Calculated properties

crystal; space group; theory; remark; enthalpy of formation [eV/atom]
Pb3Cr2O6; R-3c; PBE+U; -; -1.75
Mo2TiCN2; P-3m1; PBE; doubtful: it includes the strain energy of another functional's geometry; -0.57